At the TM level, PtZrS₃Se [Cm, #8] shows a m_e* of 0.48 m0. At the HLE17 level, Bi₂CaSrB₂S₈ [Cm, #8] shows a m_e* of 0.59 m0. According to r²SCAN+rVV10, Ba₂HFI₂ [P-4m2, #115] has a m_e* of 0.51 m0. At the LDA level, Li₂NaSb [R3m, #160] shows a m_e* of 0.14 m0. According to LDA, Pb₂Ge₂STe₃ [R3m, #160] has a m_e* of 0.21 m0. According to WC, Zn₇HgS₆Te₂ [P3m1, #156] (remark: doubtful: the gap is so narrow that the bands may be inverted) has a m_e* of 0.11 m0. According to HSE06+D3(BJ), Cu₂TeI₅Br [P1, #1] (remark: doubtful) has a m_e* of 0.79 m0. At the r2SCAN level, NbLuS₄ [C2/c, #15] shows a m_e* of 0.40 m0. At the r2SCAN level, InBi₂Te₄Cl [C2/m, #12] shows a m_e* of 0.26 m0. According to r2SCAN, Cd₅ZnMgO₇ [Cm, #8] has a m_e* of 0.12 m0. According to WC, AuRb₂Cs₂I₂Br [Cmmm, #65] (remark: doubtful) has a m_e* of 0.59 m0. At the r2SCAN level, KNaTeBr2Cl4 [C2] shows a m_e* of 1.18 m0. According to r²SCAN+D3(BJ)-ATM, GaInB₃As₅ [Cm, #8] has a m_e* of 0.36 m0. At the r2SCAN level, LiRbI₂O₆ [Pm, #6] shows a m_e* of 0.69 m0. At the r2SCAN level, Sb₄Se₄Br₃Cl [P3m1, #156] shows a m_e* of 0.33 m0. According to r2SCAN, potassium lanthanum sulfide [P6₃/mmc, #194] has a m_e* of 0.75 m0. At the vdW-DF-cx level, LiNa₂Sb [F-43m, #216] shows a m_e* of 0.27 m0. At the PBEsol level, Hg₂Be₂SeS₃ [Pm, #6] shows a m_e* of 0.16 m0. According to r²SCAN+D3(BJ), BiAl₄AsSb₂ [R3m, #160] has a m_e* of 0.10 m0. According to MGGAC, Mg₄BeSe₅ [I-4, #82] has a m_e* of 0.42 m0. According to r2SCAN, ZnPb₂S₃ [Immm, #71] has a m_e* of 0.25 m0. At the SOGGA level, Na₃K₃Sb₂AsH₃ [R3, #146] shows a m_e* of 0.20 m0. At the mBEEF level, Ba₄O₃ [P-43m, #215] shows a m_e* of 0.40 m0. According to r2SCAN, Sn₂NiOsNb₂ [I-42d, #122] has a m_e* of 0.74 m0.